{"formula": "SrTbMn4O7", "sg": "Cc", "xc": "PBE+U", "heat of formation [eV/atom]": -2.50}
{"formula": "orthorhombic Au2S", "sg": "Cmcm, orthorhombic", "xc": "HSE06+D4", "theoretical band-gap energy [eV]": 1.53}
{"formula": "γ-TaNO", "xc": "DFT (LDA)", "remark": "doubtful: it includes the strain energy of another functional's geometry", "heat of formation [eV/atom]": -2.41}
{"formula": "monoclinic VCl2", "sg": "C2/m, monoclinic", "xc": "PBE+rVV10L", "maximum local spin moment [Bohr magnetons]": 2.458}